Computed values

Crystal & Symmetry & Case & Functional & Remark & Result & measured \\
\hline
Lu2Co2Al(013) surface & No. 71 & - & r²SCAN & - & work function 3.56 eV & - \\
NbAs (niobium arsenide) & No. 109 & (105) slab & r²SCAN & - & surface energy 1.99 J/m2 & - \\
AuBe4Cd3Sn8P16 & No. 82 & - & r²SCAN & - & density 4.69 g/cm³; energy above competing phases 52 meV/atom; cohesive energy 3.37 eV/atom; states at Fermi level 0.13 per eV per atom & - \\
Sc3SnO(001) surface & No. 127 & - & r²SCAN & - & surface energy 1.08 J/m2 & - \\
Ag2SiTe3 & Imm2 & - & r²SCAN+rVV10 & - & density 5.78 g/cm³; energy above competing phases 38 meV/atom; cohesive energy 3.14 eV/atom; states at Fermi level 0.13 per eV per atom & - \\
Mn2ScO4(110) surface & No. 74 & - & RPBE & - & adsorption energy of N by RPBE 1.42 eV & - \\
MnCo6Al5(010) surface & No. 65 & - & r²SCAN & - & work function 4.88 eV & - \\
BeZnGe2As4(102) surface & No. 121 & - & r²SCAN & on (102), nearest to As and Ge & barrier to splitting gaseous H2 in r2SCAN 0.365 eV; transition-state energy for splitting H2 in r2SCAN 0.36 eV & - \\
hcp gadolinium(10-11) surface & - & - & r²SCAN & - & adsorption energy of H by r2SCAN -1.03 eV; adsorption energy of N by r2SCAN -3.39 eV; adsorption energy of H less that of N by r2SCAN 2.358 eV & - \\
As4Se4 (tetraarsenic tetraselenide) & No. 14 & (11-1) slab & r²SCAN+rVV10 & - & surface energy 0.18 J/m2 & - \\
HfIrGe & Pnma & (210) surface & r²SCAN & - & surface energy 1.75 J/m2 & - \\
Zr10Al3Sb3 & No. 189 & - & r²SCAN & - & shear modulus 63 GPa; Young's modulus 160 GPa & - \\
Mn4FeGa & No. 65 & - & r²SCAN & - & formation energy -0.07 eV/atom & - \\
NaGe3SbTe5 & Cm & - & r²SCAN+rVV10 & - & volume 28.6 Å³/atom & - \\
ZnRe2O8 & P-3m1 & - & rev-vdW-DF2 & - & net magnetic moment 0.00 μB/atom & - \\
Pt2Sn & No. 62 & - & r²SCAN & - & density 16.14 g/cm³; energy above competing phases 73 meV/atom; cohesive energy 5.26 eV/atom; states at Fermi level 0.27 per eV per atom & - \\
KAg2AsSe4 & I-42m & - & r²SCAN+rVV10 & - & net magnetic moment 0.00 μB/atom & - \\
Si2ON2 & Cmc21 & - & r²SCAN & - & density 2.80 g/cm³; energy above competing phases -26 meV/atom; cohesive energy 6.18 eV/atom & density = 2.84 g/cm³ (sinoite) \\
PdSO3 (palladium sulfite) & No. 12 & (010) slab & r²SCAN+rVV10 & - & surface energy 0.16 J/m2 & - \\
LaMg2Ni9(10-11) surface & No. 166 & - & r²SCAN & - & work function 3.24 eV & - \\
LiRh3 & No. 44 & - & r²SCAN & - & volume 13.2 Å³/atom & - \\
Zr21Nb7C28N & No. 1 & spin polarization neglected & r²SCAN & - & volume 12.5 Å³/atom & - \\
Sc2AuZn & No. 123 & - & r²SCAN+rVV10 & - & formation energy -0.65 eV/atom & - \\
NiGa3(NO2)4(NO3)16 & No. 1 & - & r²SCAN+rVV10 & - & volume 12.1 Å³/atom & - \\